First-principles data

trigonal Ga2In4As3Sb3 (No. 156), under uniaxial strain of -1% in the [1-100] direction
functional: DFT (PBEsol)
remark: without LO-TO splitting
highest zone-center phonon: 242 cm-1

InYAl (P63/mmc)
functional: hybrid DFT (HSE06)
remark: without LO-TO splitting
highest zone-center phonon: 289 cm-1

rhombohedral HfOHI (No. 166)
functional: HSE06+D3(BJ)
remark: without LO-TO splitting
highest zone-center phonon: 1343 cm-1

Ag2AsS3 (Imm2)
functional: PET-OMat-S (machine-learned potential)
remark: without LO-TO splitting
highest zone-center phonon: 347 cm-1

orthorhombic PdCs2S2 (No. 71)
functional: DFT (PBEsol)
remark: without LO-TO splitting
highest zone-center phonon: 316 cm-1

tetragonal PtRuW2 (No. 123)
functional: DFT-LDA
remark: without LO-TO splitting
highest zone-center phonon: 218 cm-1

trigonal PbCa2Se3 (No. 164)
functional: DFT (r2SCAN)
remark: without LO-TO splitting
highest zone-center phonon: 249 cm-1

CrB-type zirconium monosilicide, under uniaxial strain of -1.2% in the [010] direction
functional: hybrid DFT (HSE06)
remark: without LO-TO splitting
highest zone-center phonon: 406 cm-1

tetragonal AgCa2 (No. 140)
functional: hybrid DFT (HSE06)
remark: without LO-TO splitting
highest zone-center phonon: 172 cm-1

monoclinic AuRbCsF6 (No. 8), +3% (010) biaxial strain
functional: DFT (PBEsol)
remark: without LO-TO splitting
highest zone-center phonon: 569 cm-1

monoclinic Fe2As2O7 (No. 12)
functional: DFT (PBEsol)
remark: without LO-TO splitting
highest zone-center phonon: 849 cm-1

trigonal SnPb2Se2Te (No. 164), +4.5% (10-10) biaxial strain
functional: DFT (PBEsol)
remark: without LO-TO splitting
highest zone-center phonon: 133 cm-1